Simulation summary

Ag2CuSbSe4 (space group I-42m), on the lattice of Ag2CuSbS4
functional: r²SCAN
density of states within about 0.2 eV of the Fermi level: 0.103 states/eV per atom

Cd3BeSe4 (space group #160)
functional: r²SCAN
volume: 26 Å³ per atom

In3BN4 (space group P-43m)
functional: DFT-LDA
lowest optical phonon at the zone centre (negative if imaginary): 123.6 cm⁻¹

Ti2CrH2 (space group I4/mmm)
functional: GGA-PBEsol
elastic constant C33: 192.9 GPa
elastic constant C44: 56.01 GPa
Poisson's ratio (Hill average): 0.352
longitudinal speed of sound in a polycrystal: 6.783 km/s
transverse speed of sound in a polycrystal: 3.244 km/s
elastic Debye temperature: 510.5 K